Task: estimate the DD-RSH-CAM result for W at the Pb position (W_Pb) in B1 PbSe.
Answer: nearest-neighbour W–Se distance, charge state +1 2.63 Å and distance of the W atom from the lattice site, charge +1 0.05 Å

Task: estimate the DFT-HSE06 result for interstitial W (Wᵢ) in orthorhombic Sb₂Se₃ (remark: the guest may have taken a host atom's site).
Answer: nearest-neighbour W–Se distance, charge state +2 2.42 Å